First-principles data

PBEsol+D3(BJ) gives Mg2CdZnO4 in P3m1 a directionally averaged hole effective mass (harmonic mean) of 1.017 m_0. OFR2 gives MgZn₂Se₃ in #157 a ΔHf of -0.93 eV atom⁻¹. DFT-PBEsol predicts that Ni₂Ga₂Si in #164 (remark: without LO-TO splitting) has a highest phonon wavenumber at q = 0 (without LO–TO splitting) of 342 cm^-1. SevenNet-l3i5 (machine-learned potential) predicts that Ag₄OBrI in #107 (remark: without LO-TO splitting) has a highest phonon wavenumber at q = 0 (without LO–TO splitting) of 452 cm^-1. DFT (LDA) gives BaRh2AsP in I4mm a calculated VBM–CBM gap of 0.00 eV. DFT-r2SCAN predicts that Ba₂Ca₂Zn₂BiAs₃ in #8 (remark: doubtful) has a CBM effective mass of 0.28 m_0. DFT-r2SCAN gives ordered Ba₀.₂₅Sr₀.₇₅TiO₃ in #123 an atomic volume of 12.1 A^3/atom. DFT-PBEsol gives BaMg₃O₄ in #221 (remark: doubtful: the cell and its end members may not have kept one structure) a mixing energy relative to MgO and BaO in the Fm3̄m structure of 629.1 meV per atom. rVV10 gives SbSBr in #12 a lowest optical phonon frequency at Γ (imaginary shown as negative) of 40.25 cm^-1. DFT-r2SCAN predicts that ordered Zr₀.₅Ti₀.₅GeO₄ in #82 has a ρ of 5.722 g/cm3, a mean NN distance of 1.821 Å, a lattice parameter along the a axis of 4.783 Å, a unit cell dimension c of 10.46 Å, an average bond length from Zr to its 8 closest atoms of 2.194 Å and an average bond length from Ti to its 8 closest atoms of 2.123 Å. DFT-HSE06 gives Rb₂MnSnS₄ in #121 a ΔHf of -1.04 eV atom⁻¹. DFT-r2SCAN predicts that CoAs2 in P21/c has a modulus of rigidity (Hill average) of 104.2 GPa, a Young's modulus (Voigt–Reuss–Hill average) of 251.3 GPa, a Voigt-Reuss-Hill Poisson ratio ν_VRH of 0.207, a longitudinal sound speed in the polycrystalline material of 6.109 km s⁻¹ and a vt (polycrystal) of 3.715 km s⁻¹.